First-principles data

With HSE06 on r2SCAN geometries, we obtain for an In atom (bonded to 6 O; 2.84 Å from the defect) at interstitial H (charge -1; as a hydroxyl; nearest metals In at 2.5 Å, In at 2.7 Å, In at 2.8 Å, In at 2.8 Å and In at 3.1 Å) in non-crystalline In-Zn oxide of metal composition In:Zn = 1:1 (remark: such values missed their lab check, which had only other elements; a learned potential made the glass; it may ionize in a larger cell; metals trap two of the electrons, and in HSE06 such forms are almost never as stable as charge +1) a C_Q (e²qQ/h) of ¹¹⁵In of 191 MHz.
With r2SCAN, we obtain for an In atom (bonded to 6 O; 2.90 Å from the defect) at interstitial H (charge -1; as a hydroxyl; nearest metals In at 2.6 Å, In at 2.6 Å, In at 2.8 Å, In at 2.9 Å and In at 3.3 Å) in non-crystalline In-Ga oxide of metal composition In:Ga = 2:1 (remark: such values missed their lab check, which had only other elements; a learned potential made the glass; metals trap two of the electrons, and in HSE06 such forms are almost never as stable as charge +1) a C_Q (e²qQ/h) of ¹¹⁵In of -222 MHz and a quadrupolar asymmetry of 0.76.
With LAK on r2SCAN geometries, we obtain for an In atom (bonded to 5 O; 3.16 Å from the defect) at interstitial H (charge +1; as a hydroxyl; nearest metals Ga at 2.4 Å, In at 2.6 Å, Zn at 2.9 Å, In at 3.1 Å and In at 3.2 Å) in amorphous indium gallium zinc oxide with an atomic ratio of In:Ga:Zn = 5:1:6 (remark: such values missed their lab check, which had only other elements; a learned potential made the glass) a C_Q (e²qQ/h) of ¹¹⁵In of 297 MHz.
Calculations on an In atom (bonded to 5 O; to 6 O without the defect; 2.44 Å from the defect) at an O vacancy holding two H (charge 0; as two H on metals; the missing O was bonded to 3 In and 1 Zn; nearest metals In at 2.0 Å, In at 2.1 Å, In at 2.4 Å, Zn at 2.7 Å and In at 3.3 Å) in non-crystalline In-Zn oxide of metal composition In:Zn = 2:1 with HSE06 on r2SCAN geometries (remark: such values missed their lab check, which had only other elements; a learned potential made the glass) yield a C_Q (e²qQ/h) of ¹¹⁵In of 260 MHz.
With r2SCAN with semicore states, we obtain for an In atom (bonded to 6 O at 2.06 to 2.33 Å) in a-In2O3 (pristine structure from quench run 5) (remark: such values missed their lab check, which had only other elements; a learned potential made the glass) a C_Q (e²qQ/h) of ¹¹⁵In of -187 MHz.
With r2SCAN with semicore states, we obtain for an In atom (bonded to 6 O at 2.08 to 2.59 Å) in amorphous In-Ga-Zn oxide (In:Ga:Zn = 3:1:1) (defect-free, quenched sample 8) (remark: such values missed their lab check, which had only other elements; a learned potential made the glass) a C_Q (e²qQ/h) of ¹¹⁵In of 244 MHz.
Calculations on an In atom (bonded to 6 O; to 5 O without the defect; 2.58 Å from the defect) at interstitial H (charge +1; as a hydroxyl; nearest metals Ga at 2.4 Å, In at 2.6 Å, In at 2.7 Å, In at 3.0 Å and Ga at 3.1 Å) in non-crystalline In-Ga oxide of metal composition In:Ga = 1:2 with r2SCAN (remark: such values missed their lab check, which had only other elements; a learned potential made the glass) yield a C_Q (e²qQ/h) of ¹¹⁵In of 178 MHz and a quadrupolar asymmetry of 0.69.
Calculations on an In atom (bonded to 6 O; 3.88 Å from the defect) at an O vacancy (charge 0; the missing O was bonded to 2 In and 2 Ga; nearest metals Ga at 1.7 Å, In at 2.3 Å, Ga at 2.4 Å, In at 2.5 Å and Ga at 3.5 Å) in amorphous In-Ga oxide (In:Ga = 3:1) with LAK on r2SCAN geometries (remark: such values missed their lab check, which had only other elements; a learned potential made the glass; the structure isn't a minimum in HSE06; it may ionize in a larger cell) yield a C_Q (e²qQ/h) of ¹¹⁵In of -256 MHz.
Calculations on an In atom (bonded to 6 O; to 5 O without the defect; 3.91 Å from the defect) at an O vacancy holding one H (charge -1; as H on metal; the missing O was bonded to 2 In and 1 Ga; nearest metals Ga at 1.6 Å, In at 1.6 Å, In at 2.8 Å, Ga at 3.2 Å and Zn at 3.5 Å) in amorphous indium gallium zinc oxide with an atomic ratio of In:Ga:Zn = 2:1:2 with LAK on r2SCAN geometries (remark: such values missed their lab check, which had only other elements; a learned potential made the glass; it may ionize in a larger cell; metals trap two of the electrons, and in HSE06 such forms are almost never as stable as charge +1) yield a C_Q (e²qQ/h) of ¹¹⁵In of 182 MHz.
Calculations on an In atom (with a share of the trapped electrons; neighbours O at 2.08, 2.17 and 2.26 Å; nearest metal Ga at 2.64 Å; 1.57 Å from the defect) at an O vacancy with one H 2.2 Å away (charge -1; as H on metal; the missing O was bonded to 1 In, 1 Ga and 1 Zn; the metals nearest to the vacant site are In at 1.6 Å, Ga at 1.7 Å, Zn at 2.5 Å, Zn at 2.7 Å and Ga at 3.7 Å) in a-InGaZnO4 with r2SCAN (remark: such values missed their lab check, which had only other elements; a learned potential made the glass; metals trap two of the electrons, and in HSE06 such forms are almost never as stable as charge +1) yield a C_Q (e²qQ/h) of ¹¹⁵In of 361 MHz and a quadrupolar asymmetry of 0.74.
With LAK on r2SCAN geometries, we obtain for an In atom (bonded to 6 O at 2.11 to 2.28 Å) (the lower in coupling of 2 such) in amorphous indium gallium zinc oxide with an atomic ratio of In:Ga:Zn = 3:2:1 (pristine structure from quench run 5) (remark: such values missed their lab check, which had only other elements; a learned potential made the glass) a C_Q (e²qQ/h) of ¹¹⁵In of 82 MHz.
With LAK on r2SCAN geometries, we obtain for an In atom (bonded to 6 O; 3.77 Å from the defect) (the higher in coupling of 2 such) at an O vacancy holding two H (charge 0; as two H on metals; the missing O was bonded to 2 In and 1 Zn; nearest metals Zn at 2.0 Å, In at 2.2 Å, In at 2.5 Å, Zn at 2.7 Å and In at 3.5 Å) in non-crystalline In-Zn oxide of metal composition In:Zn = 5:1 (remark: such values missed their lab check, which had only other elements; a learned potential made the glass; includes a lasting rearrangement of the glass) a C_Q (e²qQ/h) of ¹¹⁵In of 267 MHz.
Calculations on an In atom (bonded to 6 O; 3.38 Å from the defect) at an O vacancy holding one H (charge -1; as H on metal; the missing O was bonded to 4 In; nearest metals In at 2.0 Å, In at 2.4 Å, Zn at 2.6 Å, In at 2.8 Å and In at 2.8 Å) in amorphous indium gallium zinc oxide with an atomic ratio of In:Ga:Zn = 10:1:1 with LAK on r2SCAN geometries (remark: such values missed their lab check, which had only other elements; a learned potential made the glass; it may ionize in a larger cell; metals trap two of the electrons, and in HSE06 such forms are almost never as stable as charge +1; includes a lasting rearrangement of the glass) yield a C_Q (e²qQ/h) of ¹¹⁵In of -251 MHz.
With LAK on r2SCAN geometries, we obtain for an In atom (bonded to 5 O; 3.73 Å from the defect) at an O vacancy (charge 0; the missing O was bonded to 1 In and 2 Ga; nearest metals In at 1.3 Å, Ga at 1.6 Å, In at 3.5 Å, Ga at 3.5 Å and Ga at 3.5 Å) in non-crystalline In-Ga oxide of metal composition In:Ga = 1:1 (remark: such values missed their lab check, which had only other elements; a learned potential made the glass; includes a lasting rearrangement of the glass; the sign means little, as η is near 1) a C_Q (e²qQ/h) of ¹¹⁵In of -94 MHz.
Calculations on an In atom (bonded to 6 O; 3.59 Å from the defect) at interstitial H (charge -1; as a hydroxyl; nearest metals Zn at 2.3 Å, Zn at 2.4 Å, Ga at 2.7 Å, Zn at 2.9 Å and Ga at 3.0 Å) in amorphous indium gallium zinc oxide with an atomic ratio of In:Ga:Zn = 2:1:3 with LAK on r2SCAN geometries (remark: such values missed their lab check, which had only other elements; a learned potential made the glass; it may ionize in a larger cell; metals trap two of the electrons, and in HSE06 such forms are almost never as stable as charge +1) yield a C_Q (e²qQ/h) of ¹¹⁵In of 151 MHz.
With HSE06 on r2SCAN geometries, we obtain for an In atom (bonded to 6 O; to 5 O without the defect; 3.86 Å from the defect) at interstitial H (charge -1; as a hydroxyl; nearest metals Zn at 2.5 Å, Zn at 2.5 Å, In at 2.7 Å, In at 2.9 Å and Zn at 3.0 Å) in non-crystalline In-Zn oxide of metal composition In:Zn = 1:2 (remark: such values missed their lab check, which had only other elements; a learned potential made the glass; it may ionize in a larger cell; metals trap two of the electrons, and in HSE06 such forms are almost never as stable as charge +1; includes a lasting rearrangement of the glass) a C_Q (e²qQ/h) of ¹¹⁵In of 97 MHz.
Calculations on an In atom (bonded to 6 O; 3.92 Å from the defect) (the higher in coupling of 2 such) at interstitial H (charge -1; as H on metal; nearest metals Zn at 1.7 Å, In at 1.9 Å, In at 2.2 Å, In at 2.8 Å and In at 3.2 Å) in amorphous indium gallium zinc oxide with an atomic ratio of In:Ga:Zn = 3:1:2 with r2SCAN (remark: such values missed their lab check, which had only other elements; a learned potential made the glass; usually not the lowest form at this charge) yield a C_Q (e²qQ/h) of ¹¹⁵In of 157 MHz and a quadrupolar asymmetry of 0.84.
Calculations on an In atom (bonded to 5 O; 3.75 Å from the defect) at an O vacancy (charge 0; the missing O was bonded to 4 In; nearest metals In at 2.0 Å, In at 2.1 Å, In at 2.5 Å, In at 2.7 Å and Ga at 3.4 Å) in amorphous In-Ga-Zn oxide (In:Ga:Zn = 4:1:1) with LAK on r2SCAN geometries (remark: such values missed their lab check, which had only other elements; a learned potential made the glass) yield a C_Q (e²qQ/h) of ¹¹⁵In of -228 MHz.
Calculations on an In atom (bonded to 5 O at 2.07 to 2.20 Å) in amorphous indium gallium zinc oxide with an atomic ratio of In:Ga:Zn = 1:1:2 (pristine structure from quench run 8) with LAK on r2SCAN geometries (remark: such values missed their lab check, which had only other elements; a learned potential made the glass) yield a C_Q (e²qQ/h) of ¹¹⁵In of 230 MHz.
Calculations on an In atom (bonded to 5 O; 3.01 Å from the defect) at interstitial H (charge -1; as H on metal; nearest metals Ga at 1.6 Å, Zn at 2.6 Å, Ga at 2.8 Å, Zn at 2.9 Å and In at 3.0 Å) in amorphous indium gallium zinc oxide with an atomic ratio of In:Ga:Zn = 1:2:1 with LAK on r2SCAN geometries (remark: such values missed their lab check, which had only other elements; a learned potential made the glass; usually not the lowest form at this charge; includes a lasting rearrangement of the glass) yield a C_Q (e²qQ/h) of ¹¹⁵In of 439 MHz.
Calculations on an In atom (bonded to 6 O; 3.05 Å from the defect) at interstitial H (charge -1; as a hydroxyl; nearest metals In at 2.4 Å, In at 2.5 Å, Zn at 2.6 Å, Zn at 2.8 Å and In at 3.0 Å) in non-crystalline In-Zn oxide of metal composition In:Zn = 1:3 with r2SCAN (remark: such values missed their lab check, which had only other elements; a learned potential made the glass; it may ionize in a larger cell; metals trap two of the electrons, and in HSE06 such forms are almost never as stable as charge +1) yield a C_Q (e²qQ/h) of ¹¹⁵In of 203 MHz and a quadrupolar asymmetry of 0.42.
Calculations on an In atom (bonded to 6 O; 3.97 Å from the defect) at an O vacancy (charge +2; the missing O was bonded to 2 In and 2 Ga; nearest metals Ga at 2.2 Å, In at 2.4 Å, In at 2.5 Å, Ga at 3.0 Å and Ga at 3.3 Å) in amorphous indium gallium zinc oxide with an atomic ratio of In:Ga:Zn = 2:3:1 with r2SCAN (remark: such values missed their lab check, which had only other elements; a learned potential made the glass) yield a C_Q (e²qQ/h) of ¹¹⁵In of -219 MHz and a quadrupolar asymmetry of 0.18.
With LAK on r2SCAN geometries, we obtain for an In atom (bonded to 5 O at 2.08 to 2.25 Å) in amorphous indium gallium zinc oxide with an atomic ratio of In:Ga:Zn = 1:1:4 (pristine structure from quench run 5) (remark: such values missed their lab check, which had only other elements; a learned potential made the glass) a C_Q (e²qQ/h) of ¹¹⁵In of 158 MHz.
With r2SCAN with semicore states, we obtain for an In atom (bonded to 5 O at 2.07 to 2.17 Å) in amorphous In-Ga-Zn oxide (In:Ga:Zn = 5:1:3) (defect-free, quenched sample 6) (remark: such values missed their lab check, which had only other elements; a learned potential made the glass) a C_Q (e²qQ/h) of ¹¹⁵In of -222 MHz.